First-principles data

With GGA-PBEsol, we obtain for cubic strontium tin oxide Sr6SnO8 [Fm-3m, cubic] a static permittivity of 13.
With r2SCAN meta-GGA, we obtain for hexagonal intermetallic HfZr [P-6m2, hexagonal] (ε_biax = +3% in the (0001) plane) a lowest optical phonon at the zone centre (negative if imaginary) of 98.82 cm⁻¹.
With r²SCAN-L, we obtain for monoclinic intermetallic Ta2Pd3Au4 [C2/m, monoclinic] a density of states within about 0.2 eV of the Fermi level of 0.416 states/eV per atom.
With OFR2, we obtain for HfTi5C4 [P3m1] (at 8 GPa) a volume of 12 Å³ per atom.
Calculations on trigonal HfSn3S6Se2 [P3m1, trigonal] (ε_biax = -3% in the (10-10) plane) with rev-vdW-DF2 yield an energy relative to the unstrained cell of 12.17 meV/atom and a mean in-plane stress, positive in tension of -2.790 GPa.
With GGA-PBEsol, we obtain for wurtzite GaAs [P6_3mc, hexagonal] (ε_biax = -3% in the (11-20) plane) a mean electron mass of 0.14 electron masses. Experimentally, unstrained GaAs (phase not stated) has an electron mass of 0.067 m_e (Γ minimum).
Calculations on tetragonal intermetallic Zr8Au2GaPd [P422, tetragonal] with r2SCAN meta-GGA yield a density of 8.668 g/cm³, a mean distance to the nearest neighbour of 2.830 Å, a lattice constant a of 6.776 Å, a lattice constant c of 5.424 Å and a mean distance from the Au site to its 10 nearest neighbours of 2.862 Å.
With evGW@r²SCAN, we obtain for La2ScAlO6 [C2/m] a calculated smallest direct gap of 6.605 eV.
Calculations on Cu2ZnSiS2Se2 [Fmm2] (at 8 GPa) with GGA-PBEsol yield a mean electron mass of 0.17 electron masses.
Calculations on monoclinic PbHfSiO5 [C2/c, monoclinic] with MS2 yield a hole mass (harmonic mean over directions) of 1.186 m_e.
With RPA@r²SCAN, we obtain for tetragonal calcium chromium oxide CaCrO2 [P4/mmm, tetragonal] (remark: not the ground state) an energy of formation of -2.4 eV per atom.
With r2SCAN meta-GGA, we obtain for δ-Ni2Si (-1% uniaxial deformation along [010]) a longest distance from Si to its first shell of neighbours of 2.728 Å and a mean transverse strain of 0.415 %.
Calculations on tetragonal intermetallic TiNiCo2 [P4/mmm, tetragonal] (at p = 5 GPa) with DFT-LDA yield a density of states within about 0.2 eV of the Fermi level of 1.208 states/eV per atom, a mean Fermi velocity of 2.171 10⁵ m/s, a spin polarisation near the Fermi level of -8.89 % and a largest spin moment on one atom of 0.464 μB.
Calculations on tetragonal ScAgOSe [P4/nmm, tetragonal] with HSE06 hybrid DFT yield a calculated smallest direct gap of 2.128 eV.
Calculations on Ta2CrRu [P4/mmm] with HISS yield an elastic Debye temperature of 424.4 K.
With HSE06 hybrid DFT, we obtain for orthorhombic intermetallic TaRhCu2Ni2 [Imm2, orthorhombic] an energy of formation of -0.1 eV per atom.